Pr2TiAlO6 (space group R-3) by LDA (remark: doubtful: it includes the strain energy of another functional's geometry) -> mixing enthalpy with respect to R-3c PrTiO3 and R-3c PrAlO3 5.030 meV per atom